{"compound": "a-In–Ga–Zn–O with cation ratio In:Ga:Zn = 2:1:2", "system": "In atom (neighbours O at 2.09, 2.17, 2.18, 2.21, 2.34 and 2.54 Å; nearest metal Zn at 3.07 Å; 3.59 Å from the defect) at an O vacancy (charge +2; the missing O was bonded to 2 In and 2 Zn; nearest metals In at 2.4 Å, Zn at 2.7 Å, In at 2.8 Å, Zn at 3.2 Å and In at 3.6 Å)", "method": "LAK ΔSCF on r2SCAN geometries", "remark": "not checked against measurements; a learned potential made the glass; includes a lasting rearrangement of the glass; without the cell's charged background, about 0.2 eV higher per unit of positive charge", "In 3d XPS binding energy shift vs. the mean over In atoms in the defect-free film [eV]": 0.38}
{"compound": "TiO2 (anatase, 8 f.u. cell, 7 Sn in place of Ti)", "system": "one quasi-random cell, stress-free, space group P-42m, the ideal anatase cell's axes a ≤ b, single domain at 0 K and fixed strain", "method": "r2SCAN+rVV10 with PBEsol's Born charges and ε∞", "remark": "this method missed its lab check", "mean zero-frequency dielectric permittivity ε(0)": 11.2, "a-axis static dielectric constant": 12.0, "static ε_r along b": 12.0, "static k value in the c direction": 9.49}
{"compound": "NMe3 adsorbed on bare RuO2(110)", "system": "coverage 0.85 per nm², intact", "method": "rev-vdW-DF2", "remark": "the same calculation in r2SCAN+rVV10 missed its lab check", "ΔE_ads (negative means binding) [eV]": -1.71}
{"compound": "rutile-phase TiO2 doped substitutionally with 1 Sc in place of Ti and interstitially with 1 H per 16 formula units", "system": "lowest arrangement found, stress-free, space group P1", "method": "PBEsol", "remark": "not checked against measurements; the rutile cell can't hold a distortion that may lower it", "lowest optical phonon frequency ω(Γ) for the 49-atom cell with no LO-TO correction [cm-1]": 62, "highest zone-centre optical phonon frequency in the 49-atom cell without LO-TO splitting [cm-1]": 3248}
{"compound": "the reaction CH2NH* → CHNH* + H* on Ni-terminated δ-Ni2Si(100) (axes b < a < c)", "method": "rev-vdW-DF2", "transition-state C–H bond length for the bond being broken [Å]": 1.54, "imaginary frequency of the transition state (magnitude, rigid slab) [cm-1]": 842, "net atomic Bader charges summed over the adsorbate in the transition state [e]": -0.31, "ZPVE correction to the forward barrier height [eV]": -0.15}
{"compound": "a-In–Ga–Zn–O with cation ratio In:Ga:Zn = 5:1:6", "system": "O atom (bonded to 3 In; 3.41 Å from the defect) at interstitial H (charge -1; as H on metal; nearest metals In at 2.1 Å, In at 2.2 Å, In at 2.2 Å, In at 2.9 Å and Zn at 2.9 Å)", "method": "r2SCAN", "remark": "not checked against measurements; a learned potential made the glass; usually not the lowest form at this charge; without the cell's charged background, about 0.2 eV higher per unit of positive charge; with the core hole its sign may differ", "initial-state O 1s binding energy relative to the average for oxygen in the defect-free film [eV]": 0.00, "O 1s binding energy shift in the initial-state approximation, relative to the same atom without the defect [eV]": 0.01}
{"compound": "O3(ads) on clean Rh(111)", "system": "coverage 1.01 per nm², intact", "method": "r2SCAN+rVV10", "remark": "at best metastable, as a reacted form is lower in r2SCAN+rVV10", "closest bonding distance of adsorbate O to surface Rh [Å]": 1.97, "largest change in O-O bond length on adsorption [Å]": 0.191}
{"compound": "polar orthorhombic Hf0.5Zr0.5O2 whose cation sites are 3.12% Al and 3.12% Y, with 1.56% of the O sites vacant to compensate", "system": "stress-free, one quasi-random Hf15Zr15AlYO63 cell", "method": "LDA", "remark": "not checked against measurements", "tr(ε_∞)/3": 5.21}
{"compound": "Ca4Pd4Si3", "space_group": "C2/c", "system": "r2SCAN structure, axes b < c < a", "method": "r2SCAN + spin-orbit coupling", "product of bulk resistivity and electron mean free path ρ_0λ (constant λ, conductivity averaged over directions) [×10⁻¹⁶ Ω m²]": 29.9}
{"compound": "a-HfO2 (6.7 OH/nm²)", "system": "reaction SiMe3(NHSiMe3) → SiMe3* + NHSiMe3* (SiMe3(NHSiMe3) = hexamethyldisilazane), 1.19 nm² cell", "method": "r2SCAN+rVV10", "remark": "one patch of a glass that a learned potential made", "d_TS(Si–O) of the bond formed in the reaction [Å]": 1.77, "d_TS(N–Hf) of the bond formed in the reaction [Å]": 2.22, "Si–N separation at the saddle point for the bond that breaks [Å]": 2.44, "lower limit of the transition-state imaginary frequency [cm-1]": 108}
{"compound": "wurtzite AlN with Zn on 8.33% of the cation sites and Si on 8.33% of the cation sites", "system": "(0001) film at +2% biaxial strain, one quasi-random Al40Zn4Si4N48 cell", "method": "r2SCAN", "remark": "the same calculation in r2SCAN+rVV10 missed its lab check", "ε_∞ perpendicular to c": 4.38, "ε_∞,∥": 4.54}
{"compound": "amorphous Al2O3 with 7.2 OH per nm², carrying the product of O-H* + Ru(EtCp)2 → O-Ru(EtCp)* + EtCpH", "system": "H2 adsorbed, 1.11 nm² cell", "method": "r2SCAN+rVV10", "remark": "one patch of a glass that a learned potential made; the adsorbed molecule has a nearly broken bond; the slab has a lower form", "difference in cell dipole moment, after minus before adsorption (positive if its positive end points outward) [e Å]": 0.21, "zero-point energy correction to the adsorption energy [eV]": 0.17, "ΔS_ads (harmonic, 250 °C, 1 bar) [J/(mol K)]": -128}
{"compound": "amorphous TiO2", "system": "reaction Ti-O + H2 → Ti-H + H-O of one molecule with one Ti-O bond, at one 1.92 Å bond picked as typical, with the attacked Ti bonded to 6 O, and the leaving O to 3 Ti at angles of 102° and 160° to the bond", "method": "r2SCAN+rVV10", "remark": "this method missed its lab check on reaction energies; a learned potential made the glass; other bonds change too; the search is unsure in glasses with a metal; reducing the cations instead may be far more favourable; the attacked bond doesn't fully break", "change in Gibbs free energy on reaction at 1 bar per gaseous species and 25 °C [eV]": 2.21, "change in Gibbs free energy on reaction at 1 bar per gaseous species and 400 °C [eV]": 2.73, "change in Gibbs free energy on reaction at 1 bar per gaseous species and 900 °C [eV]": 3.44}
{"compound": "hcp elemental magnesium", "space_group": "P63/mmc, hexagonal", "method": "r2SCAN + Boltzmann transport with electron-phonon scattering", "remark": "this method missed its lab check on Hall coefficients for a constant mean free path", "ordinary R_H (B ∥ a, B → 0, 295 K) [×10⁻¹⁰ m³/C]": -0.398, "low-field ordinary Hall coeff. (295 K, B ∥ c, n-type negative) [×10⁻¹⁰ m³/C]": -0.318, "low-field ordinary Hall constant at 295 K, averaged over field directions (positive if hole-like) [×10⁻¹⁰ m³/C]": -0.371, "Hall mobility μ_H limited by electron-phonon scattering (T = 295 K, from orientationally averaged quantities) [cm²/(V s)]": 9.2}
{"compound": "β-Si3N4(0001) with 6.0 NH2 and 6.0 NH per nm²", "system": "reaction N-SiCl3* + NH3 → N-SiCl2(NH2)* + HCl (co-reactant's ligand exchange; following N-H* + SiCl4 → N-SiCl3* + HCl; the grafted Si is bonded to one NH of the surface), 1.50 nm² cell", "method": "transition-state theory on HSE06-D3(BJ)//r2SCAN+rVV10", "remark": "r2SCAN+rVV10 missed its lab check on barriers; the products lie above the transition state", "lg(r/s⁻¹) per free surface site, gas → TS, 1 Torr, 100 °C": -1.0, "lg(r/s⁻¹) per free surface site, gas → TS, 1 Torr, 200 °C": -0.5, "lg(r/s⁻¹) per free surface site, gas → TS, 1 Torr, 300 °C": -0.2, "lg(r/s⁻¹) per free surface site, gas → TS, 1 Torr, 400 °C": 0.0, "log10 of the rate constant in s⁻¹ from the adsorbed state at 100 °C": 8.1, "log10 of the rate constant in s⁻¹ from the adsorbed state at 200 °C": 9.1}
{"compound": "orthorhombic zirconium disilicide", "space_group": "Cmcm, orthorhombic", "system": "phosphorus atom occupying a silicon lattice site, the 4c Si site whose nearest neighbor is Si at 2.60 Å", "method": "PBEsol", "remark": "not checked against measurements", "formation energy above that of the most favorable P site, at the Zr-rich extreme where the formation energy of a native defect falls to zero [eV]": 0.09, "formation energy above that of the most favorable P site, at the Si-rich extreme where the formation energy of a native defect falls to zero [eV]": 0.13, "E_f − E_f,min for P sites at mid-range chemical potentials [eV]": 0.09}
{"compound": "reactant complex of the gas-phase abstraction Si(CH3)3(N(CH3)2) + OH → Si(CH3)3(N(CH2)(CH3)) + H2O", "system": "doublet", "method": "PW6B95-D3(BJ)//ωB97X-D3(BJ)", "remark": "not checked against measurements", "ΔH(298 K) relative to separated reactants [kJ mol⁻¹]": -41.8}
{"compound": "the gas-phase dissociative ionization e⁻ + RuBr(CO)2 → Ru(CO)2 + Br⁺ + 2 e⁻", "method": "PBE0-D3(BJ)//ωB97X-D3(BJ)", "remark": "not checked against measurements", "0 K thermochemical threshold energy [eV]": 15.26}
{"compound": "reaction Mo(CH2CHCH2)Cp(CO)2* + O* → Mo(cyclo[CCHCHCHCH])(CH2CHCH2)(CO)2* + OH* on Mo(321)", "method": "harmonic transition-state theory on rev-vdW-DF2", "remark": "this method missed its lab check on barriers; the barrier may be far too high, as the path may not begin at the reactant's lowest pose", "log10(k_f/s⁻¹) at 200 °C, per site at unit coverages": -19.6, "log10(k_f/s⁻¹) at 300 °C, per site at unit coverages": -13.8, "log10(k_f/s⁻¹) at 400 °C, per site at unit coverages": -9.7, "log10(k_rev/s⁻¹) at 300 °C, per site at unit coverages": -16.0}
{"compound": "amorphous MoO3 with 4.1 OH/nm² (model of the native oxide on Mo)", "system": "reaction [C2H5O]* + Hf(NMe2)4 → NMe2* + [C2H5O]Hf(NMe2)3 (Hf(NMe2)4 = tetrakis(dimethylamido)hafnium) at a full inhibitor layer of ethanol (bound by EtOH + OH* → C2H5O* + H2O; 3.4 per nm²), less one molecule per cell,, 1.46 nm² cell", "method": "optB88-vdW//r2SCAN+rVV10", "remark": "not checked against measurements; a higher saddle may lie on the way; a structure isn't fully relaxed; from a constrained structure, not a true saddle; one patch of a glass that a learned potential made", "activation barrier from the adsorbed state [eV]": 0.42}
{"compound": "corundum-type gallium sesquioxide", "system": "antimony atom occupying a gallium lattice site, charge +2, no free-carrier scattering, 1e20 defects/cm³, averaged over directions", "method": "PBEsol (partly with r2SCAN force constants) + T-matrix and Boltzmann transport", "remark": "the same calculation in r2SCAN missed its lab check on dopants that give free carriers; the defect's scattering is probably a little low", "lattice thermal conductivity at 300 K with defect scattering from force-constant changes only [W/(m·K)]": 14.5}
{"compound": "Cd_W defect in a free-standing 2H-WSe2 monolayer", "method": "HSE06", "remark": "such sites, shapes and spins missed their lab check", "total spin moment, charge state +1 [μB]": 1, "shortest Cd–Se bond length, charge state +1 [Å]": 2.72, "Bader charge on Cd (q = +1) [e]": 0.79, "shortest Cd–Se bond length, charge state 0 [Å]": 2.72, "Bader charge on Cd (q = 0) [e]": 0.80, "shortest Cd–Se bond length, charge state -1 [Å]": 2.71}
{"compound": "interstitial oxygen at the (211) twin boundary in C11b MoSi2", "system": "one solute atom per 0.85 nm²", "method": "PBEsol", "remark": "not checked against measurements", "E_seg at the most stable site, relative to a bulk MoSi2 interstitial site (negative = bound) [eV]": -1.79}
{"compound": "wurtzite cadmium(II) selenide", "system": "zirconium atom occupying a cadmium lattice site", "method": "r2SCAN+rVV10 with HSE06 band edges + a polaron self-interaction correction", "remark": "spin-orbit coupling matters here, and is left out; less sure for a partly filled d or f shell", "(2+/1+) level relative to the valence band maximum [eV]": 1.46, "(2+/1+) level's depth below the conduction band minimum [eV]": 0.12}
{"compound": "Au migration along the Σ9 (221)[1-10] symmetrical tilt grain boundary in fcc Cu", "method": "RPBE", "remark": "the same calculation in r2SCAN missed its lab check", "E_m of the substitutional Au–Cu vacancy pair along [11-4] [eV]": 0.72, "E_m^[11-4] (Au interstitial/interstitialcy) [eV]": 0.74}
{"compound": "(Li, Si)-codoped w-GaN with Li on 2.08% and Si on 4.17% of cation sites", "system": "stress-free, one quasi-random Ga45Si2LiN48 cell", "method": "r2SCAN+rVV10", "remark": "not checked against measurements", "low-frequency dielectric constant for E ⊥ c, clamped cell": 9.60, "static dielectric constant along c at fixed strain": 10.62}
{"compound": "monoclinic zirconium(IV) oxide", "space_group": "P21/c, monoclinic", "system": "arsenic atom occupying a zirconium lattice site, charge -1", "method": "PBEsol", "minimum principal value of the onsite force-constant tensor Φ_ii of the arsenic atom [eV/Å²]": 15.4, "intermediate principal value of the onsite force-constant tensor Φ_ii of the arsenic atom [eV/Å²]": 17.3, "largest eigenvalue of the on-site force-constant matrix of As [eV/Å²]": 20.5}
{"compound": "*CH3C(O)O → *CH3CO + *O over Ir(211)", "method": "r2SCAN+rVV10//rev-vdW-DF2", "remark": "not checked against measurements", "reaction energy E_rxn, non-interacting separate adsorbates [eV]": -0.07}
{"compound": "O interstitial in 3:2:1 (In:Ga:Zn) amorphous In-Ga-Zn oxide", "system": "at a site where it rests at charge 0 as a peroxide ion, with O bonded to Ga at 1.89 Å, Ga at 2.06 Å, and O bonded to Ga at 2.08 Å, In at 2.15 Å, In at 2.34 Å", "method": "r2SCAN", "remark": "a learned potential made the glass; not checked against measurements, and a related check on crystals missed; a single hole may be bound too weakly; one site in one model", "(0/1−) level's depth below the conduction band minimum [eV]": 0.51, "(1−/2−) level's depth below the conduction band minimum [eV]": 0.45, "(0/1−) level relative to the valence band maximum [eV]": 0.94, "(1−/2−) level relative to the valence band maximum [eV]": 1.00}
{"compound": "clean (110) facet of W", "system": "reaction Mo(CO)6 → Mo(CO)5* + CO* at a full inhibitor layer of benzaldehyde (bound by benzaldehyde → C7H5O* + ½ H2; 2.0 per nm²), less one molecule per cell,, 1.48 nm² cell", "method": "rev-vdW-DF2//r2SCAN+rVV10", "remark": "not checked against measurements", "ΔE_rxn (separated reactants → adsorbed products) [eV]": -5.29}
{"compound": "C_Se defect in a free-standing 2H-MoSe2 monolayer", "method": "HSE06", "favored charge state with the Fermi energy at the gap centre [e]": 0.00, "q_max (stable charge states) [e]": 0.00, "lowest thermodynamically stable charge state [e]": -1}
{"compound": "single H2O inserted into amorphous In-Ga-Zn oxide (2:3:1 cation ratio) as an intact molecule or an OH pair", "system": "charge 0, as two hydroxyls, with O bonded to Ga at 1.92 Å, In at 2.26 Å, and O bonded to Ga at 1.85 Å, In at 2.28 Å", "method": "r2SCAN", "remark": "a learned potential made the glass", "wavenumber of the highest harmonic normal mode of the defect in a frozen host [cm-1]": 3322, "mean Bader charge on those oxygen atoms [e]": -1.31}